Simulation summary

1. dissociation AlF* → Al* + F* on Al/Ir-terminated IrAl(110): harmonic transition-state theory on r²SCAN+rVV10//rev-vdW-DF2 (remark: the same calculation in rev-vdW-DF2 missed its lab check on barriers) log10(k$_1$/s⁻¹), forward step, T = 200 °C -7.7, log10(k$_1$/s⁻¹), forward step, T = 300 °C -4.2, log10(k$_1$/s⁻¹), forward step, T = 400 °C -1.8, log10 of the reverse reaction rate per site in s⁻¹ at unit coverages and 300 °C 11.7, log10 of the probability of reaction per surface impingement from the gas at 300 °C 0.0
2. the gas-phase ion-pair formation e⁻ + PHBr2 → PHBr⁺ + Br⁻ + e⁻: CCSD(T)//ωB97X-D3(BJ) (remark: not checked against measurements) reaction threshold energy from thermochemistry at 0 K 8.24 eV
3. otherwise clean, siloxane-terminated (0001) surface of α-quartz SiO$_2$ at an adsorbed HCl coverage of 2.8 nm⁻², surface area of 1.44 nm² per cell: r²SCAN+rVV10 (remark: a rebuilt layer, which a real surface needn't reach; from a provisional projection) initial mean ICOHP of intact O–Si backbonds, surface O later bonded to 1 added H -8.97 eV, mean ICOHP per intact O–Si back bond in the modified surface, surface O carrying 1 added H -9.31 eV
4. Ge on In's site with added H near the interface of amorphous HfO2 on amorphous In3GaZn2O8, 3.3 Å into the amorphous In3GaZn2O8 from interface 1: r2SCAN (remark: one site in one model; its depth differs with its charge; not checked against measurements) reaction energy of passivation with H$_2$ as the atomic reservoir, E$_F$ at midgap of amorphous In$_3$GaZn$_2$O$_8$ (negative if exothermic) -1.01 eV
5. monoclinic P21/c ZrO$_2$ with 12.5% cation-site La doping and 3.12% of O sites vacant for charge compensation, zero external stress, random alloy modelled by one Zr$_{28}$La$_4$O$_{62}$ SQS: LDA (remark: not checked against measurements; the polar phase is strongly distorted) energy relative to the polar orthorhombic Pca2_1 phase 13.1 meV per formula unit
6. Si0.5Ge0.5(100)-(2×1), with one H on each dimer atom, etch step (*Ge)(*GeH)(*Si)SiF + HF(g) + H2O(g) → (*GeH)(*Si)SiF2 + *GeH + H2O(g) (HF breaking the Si-Ge back bond, with H2O as the proton's relay), at the Si that starts bonded to F at 1.61, Si at 2.36, Ge at 2.39 and Ge at 2.46 Å, whose 2.39 Å bond breaks, 1.22 nm² cell: HSE06-D3(BJ)//r²SCAN+rVV10 with a ωB97M-V cluster correction (remark: r2SCAN+rVV10 missed its lab check on barriers; a higher saddle may lie on the way; one random arrangement of the alloy; the saddle covers only a later part of the step; the saddle covers only part of the step) reverse barrier from the adsorbed products 1.44 eV
7. zinc telluride, point defect Sn$_\text{Te}$: DD-RSH-CAM (remark: spin-orbit coupling matters here, and is left out; a charge may not be stable) (2+/+) level relative to the valence band maximum 0.15 eV, (2+/+) level's depth below the conduction band minimum 2.65 eV
8. Cu$_2$O(100) surface bearing 5.6 bridging OH groups per nm², representing the native oxide of copper, reaction HfCl4 → HfCl3* + Cl* at a full inhibitor layer of butanethiol (bound by BuSH + OH* → C4H9S* + H2O; 5.6 per nm²), less one molecule per cell,, A = 1.43 nm² per cell: HSE06-D3(BJ)//r²SCAN+rVV10 (remark: not checked against measurements; a product has no bond to the surface, and might desorb; a surface atom is drawn up, over an unknown barrier) energy of the adsorbed products relative to the separated reactants -1.34 eV
9. hydroxylated α-Al2O3(0001), with 15.3 bridging OH per nm², C atom (in a molecule with no bond to the surface; bonded to 3 H and C; one of 2 alike) of intact adsorbed acetylacetone (enol), coverage 0.73 per nm²: PBEsol ΔSCF on r²SCAN+rVV10 geometries C 1s BE (vs. E$_{vac}$ of the adsorbate-free surface, one-point calibration to experiment) 289.76 eV
10. zircon-type hafnium(IV) silicate, point defect Mo$_\text{Hf}$, under the most favourable growth conditions for the dopant, Δμ_Mo = -2.09 eV and Δμ_Hf = -7.4 eV relative to the elemental phases: r²SCAN with HSE06 band edges (remark: an unsure finite-size correction; not checked against measurements) formation energy E$_f$ of the defect with charge -4 for a Fermi level at the top of the valence band 25.86 eV
11. D019 Al3Y(0001) with 16.0 O atoms per nm², deposited at random and annealed, mean of 2 samples, 137 Å² surface cell: r2SCAN (remark: not checked against measurements) k∥-conserving fraction of electron reflection 0.47, proportion of electrons scattered into another band on reflection 0.40
12. aqueous reaction with reactants H$_2$O and Ga(OH)$_2$(AsH$_2$)(H$_2$O) and products AsH$_3$ and Ga(OH)$_3$(H$_2$O), purely implicit solvation in pure water, undissociated molecules at 1 M: LC-ωPBE-D3(BJ)/SMD//B3LYP-D4 (remark: checked against only a few measurements) reaction Gibbs energy Δ$_r$G at 25 °C -3.9 kJ/mol
13. Pt (space group Fm-3m), O migration by the interstitial mechanism, under 1 bar each of H2O and H2, as if the solution stayed dilute and no compound formed: r²SCAN+rVV10 + harmonic transition-state theory on rescaled r²SCAN geometries and vibrations (remark: the same calculation in r2SCAN missed its lab check on diffusivities; run without spin, though r2SCAN would give the crystal moments) log₁₀ of the permeability Φ (atoms m⁻¹ s⁻¹) at 100 °C -52.1, log₁₀ of the permeability Φ (atoms m⁻¹ s⁻¹) at 400 °C -19.6, log₁₀ of the permeability Φ (atoms m⁻¹ s⁻¹) at 800 °C -4.3
14. amorphous In-Ga-Zn-O (In:Ga:Zn = 4:1:1), O atom (bonded to 2 In and 2 Zn; 2.89 Å from the defect) at interstitial H (charge +1; as a hydroxyl; nearest metals Zn at 2.2 Å, Zn at 2.3 Å, In at 2.7 Å, In at 2.7 Å and In at 2.8 Å): r2SCAN (remark: not checked against measurements; a learned potential made the glass; includes a lasting rearrangement of the glass; without the cell's charged background, about 0.2 eV higher per unit of positive charge; with the core hole its sign may differ) initial-state oxygen 1s core-electron binding energy minus its mean value in the film without defects -0.25 eV, initial-state ΔBE(O 1s) vs. the same atom without the defect -0.23 eV
15. decomposition of adsorbed CHNH to adsorbed CH and adsorbed NH on Ni/Si-terminated NiSi(111): harmonic transition-state theory on optB88-vdW//rev-vdW-DF2 (remark: the same calculation in rev-vdW-DF2 missed its lab check on barriers) log10(k$_1$/s⁻¹), forward step, T = 200 °C 3.4, log10(k$_1$/s⁻¹), forward step, T = 300 °C 5.2, log10(k$_1$/s⁻¹), forward step, T = 400 °C 6.4, log10 of the reverse reaction rate per site in s⁻¹ at unit coverages and 300 °C 0.5
16. gaseous nPrCOOH, name: butyric acid: ωB97M-V//ωB97X-D3(BJ) cation relaxation energy (E$_{rearranged}$ − E$_{neutral}$ geometry) -1.17 eV
17. the gas-phase dissociative ionization e⁻ + AlH2(OEt) → AlH2⁺ + OEt + 2 e⁻: ωB97M-V//ωB97X-D3(BJ) (remark: not checked against measurements; a structure keeps a stray imaginary mode) reaction threshold energy from thermochemistry at 0 K 11.91 eV
18. H$_2$S/hydroxylated m-ZrO$_2$($\bar{1}$11), bridging OH density 4.5 nm⁻², molecular adsorption, coverage 0.75 nm⁻²: RPBE-D3//r²SCAN+rVV10 (remark: not checked against measurements; at best metastable, as a reacted form is lower in r2SCAN+rVV10) E$_{slab}$+ads − E$_{slab}$ − E$_{ads}$,free -0.61 eV
19. Ca$_3$Hg$_2$ (space group P4/mbm), r2SCAN-optimized geometry: r²SCAN with spin–orbit coupling + Boltzmann transport with a constant mean free path (remark: the same calculation in r2SCAN missed its lab check) 295 K Hall concentration (unsigned, from the mean Hall coefficient) 3.76 ×10²² cm⁻³, μ$_{Hall}$/ℓ (T = 295 K, MFP ℓ in nm) 0.774 cm² V⁻¹ s⁻¹
20. O vacancy in a-InGaZnO$_4$ (quench rate 3 K/ps), S2 (168-atom structural model): DD-PBE0 + transition-state theory with r²SCAN prefactors (remark: a learned potential made the glass; not checked against measurements; corrected for the glass's own relaxation) common logarithm of the defect's diffusion coefficient in cm² s⁻¹, charge state +2, 100 °C -21.9, common logarithm of the defect's diffusion coefficient in cm² s⁻¹, charge state +2, 200 °C -17.1, common logarithm of the defect's diffusion coefficient in cm² s⁻¹, charge state +2, 300 °C -13.9, common logarithm of the defect's diffusion coefficient in cm² s⁻¹, charge state +2, 400 °C -11.8
21. V_OH defect (one H inside an O vacancy) in a-In-Ga-Zn-O with In:Ga:Zn = 10:1:1, site-averaged: HSE06 (relaxed in HSE06) (remark: a learned potential made the glass; not checked against measurements; leaves out levels buried in the valence band, so may be too shallow; some of its traps are shallow in r2SCAN, and may ionise in a larger cell) occupied defect Kohn–Sham eigenvalue relative to the CBM, charge -1 -0.65 eV
22. an isolated pair of neutral Sc and Ni atoms, lowest electronic state found, classical scattering by the repulsive part of the potential, by centre-of-mass energy: scalar-relativistic MP2 (remark: not checked against measurements; far from CCSD(T), as second order isn't enough) elastic momentum-transfer cross section Q$_m$ at 100 eV 2.96 Å², elastic momentum-transfer cross section Q$_m$ at 300 eV 1.84 Å², elastic momentum-transfer cross section Q$_m$ at 1000 eV 1.00 Å², elastic momentum-transfer cross section Q$_m$ at 3000 eV 0.508 Å²
23. an interstitial H2 molecule in amorphous In-Ga oxide (In:Ga = 1:2), mean over sites beside voids: HSE06 (relaxed in HSE06) + transition-state theory with r²SCAN prefactors (remark: a learned potential made the glass; not checked against measurements) log10 of the lowest-barrier hop rate per second, H$_2$ → H on metal + hydroxyl, charge 0, 100 °C 3.5, log10 of the lowest-barrier hop rate per second, H$_2$ → H on metal + hydroxyl, charge 0, 250 °C 6.0, log10 of the lowest-barrier hop rate per second, H$_2$ → H on metal + hydroxyl, charge 0, 400 °C 7.4
24. initially bare Al(111), after adsorbing 4.8 Cl per nm², removal of one surface atom as AlCl3(g), 0.83 nm² cell: RPBE//r²SCAN+rVV10 (remark: not checked against measurements; a rebuilt layer, which a real surface needn't reach; an upper bound) E$_{removal}$ (easiest site found, any ligands from the surface) 0.53 eV
25. gas-phase ion-pair formation e⁻ + SbH2(SiMe3) → SbH(SiMe3)⁺ (rearranged) + H⁻ + e⁻: ωB97M-V//ωB97X-D3(BJ) (remark: not checked against measurements) reaction threshold energy from thermochemistry at 0 K 9.53 eV
26. parallel bilayer of HfSe2 in AbC CaB stacking, sites labeled bottom to top, uppercase for anions and lowercase for cations: r²SCAN+rVV10 (remark: not checked against measurements) E − E(AbC AbC) 81.68 meV per unit cell, vertical separation between the closest atomic planes of neighboring layers 3.737 Å
27. CH$_3$N(CH$_3$)CHC(CH$_2$)O on Cu(111): rev-vdW-DF2 (remark: this method missed its lab check) formation energy referenced to gas-phase CH$_4$, H$_2$O, NH$_3$ and H$_2$ 5.57 eV
28. one Li atom on free-standing monolayer 1T-SnS2 with two S vacancies, one in each face and as close as they can be: r²SCAN+rVV10 (remark: this method missed its lab check) depth of the deepest binding site below the free-atom energy (positive if bound) 2.83 eV, energy at the penetration transition state, referenced to the free atom -1.52 eV, energy relative to bulk Li at its deepest site -1.21 eV, transition-state energy of through-layer migration, bulk lithium as reference 0.10 eV, ΔE at the most stable site, relative to an adatom on the defect-free sheet -0.07 eV, energy of the penetration transition state referenced to the adatom on the pristine sheet 1.24 eV
29. gas-phase reaction ZnCl(NEt2) → Zn(NEt2) + Cl: r²SCAN-D4//PBE0-D3(BJ) enthalpy of bond dissociation at 298 K 447.9 kJ/mol
30. Zr–N bond cleavage in Zr(OH)$_3$-NH$_2$ (a cluster model of the oxidized zirconium nitride surface) by F⁻ in aqueous solution, 3 additional explicit H₂O, etchant at 1 mol L⁻¹, path starting with binding of the new group at the metal center: r²SCAN-D4/SMD//B3LYP-D4 (remark: this method missed its lab check; includes the metal's uptake of water; the metal may hold too few waters) reactant-complex free energy at 25 °C, referenced to the free reactants -81.1 kJ/mol, G(TS1) − G(separated reactants) for Zr–F formation at 25 °C -46.6 kJ/mol, relative free energy of the pre-cleavage intermediate carrying a new non-aqua ligand on the metal (25 °C, sum of isolated reactants set to zero) -107.5 kJ/mol, G$_{rel}$(TS2) at 25 °C (Zr–N bond rupture, isolated reactants = 0) -73.5 kJ/mol, product-complex free energy at 25 °C, referenced to the free reactants -99.5 kJ/mol
31. isolated neutral Sc–Ta atom pair, lowest electronic state found, classical scattering, repulsive part of the potential, Ta projectile on a stationary Sc target, lab-frame energy: scalar-relativistic r²SCAN (remark: not checked against measurements) S$_n$ at 503 eV 655 eV Å², S$_n$ at 1508 eV 1250 eV Å², S$_n$ at 5025 eV 2330 eV Å², S$_n$ at 15075 eV 3700 eV Å²
32. ordered Hf$_{0.5}$Zr$_{0.5}$O$_2$ (space group Pc), V$_\text{O}$–C$_\text{O}$ complex, polar orthorhombic phase, Hf and Zr in alternate (001) planes, charge 0, on the O site with 2 Zr at 2.03 to 2.16 Å and 1 Hf at 2.13 Å and the O site with 2 Zr at 2.04 to 2.16 Å and 1 Hf at 2.13 Å, atom: O with 2 Hf at 2.09 to 2.15 Å and 1 Zr at 2.10 Å, 2.6 Å from the defect: HSE06 ΔSCF on r²SCAN geometries (remark: such values missed their lab check) O 1s binding energy shift with respect to the corresponding site in the pristine bulk 0.26 eV, O 1s core-level binding energy shift relative to the average over O sites in the perfect crystal 0.02 eV